DFT results

At the HSE level, LaNI in C2/m, monoclinic shows a calculated lowest direct bandgap of 1.37 eV, a calculated fundamental gap including spin–orbit effects of 1.26 eV and a calculated smallest same-k valence-to-conduction gap with SOC of 1.36 eV.
According to r²SCAN, intermetallic SrLaMg in I4mm, tetragonal has an unscreened plasma frequency of 1.85 eV, an rms Fermi velocity ⟨v_F²⟩^(1/2) of 2.41 ×10⁵ m/s, a λ × ρ0 of 37.2 ×10⁻¹⁶ Ω m², a lowest plasma frequency ωp of 0.57 eV, a ħω_p (max) of 2.23 eV and a ρ0λ along the best axis of 25.8 ×10⁻¹⁶ Ω m².
At the r²SCAN level, intermetallic WFe2 in Fd-3m, cubic shows an unscreened plasma frequency of 4.05 eV, an rms Fermi velocity ⟨v_F²⟩^(1/2) of 2.93 ×10⁵ m/s, a λ × ρ0 of 9.42 ×10⁻¹⁶ Ω m² and a charge-current spin polarization Pj of 21 %.
According to r²SCAN, the potassium strontium osmium oxide K2SrOsO6 in I4/m, tetragonal has a me* of 1.00 m₀.